Simulation summary

- GeSn2Si3N8 [Pm]: DFT-PBEsol (remark: doubtful) formation energy -0.49 eV per atom